Calculated properties

At the LDA level, Cd3HgSTe3 (P3m1) shows a volume of 30.9 Å³/atom.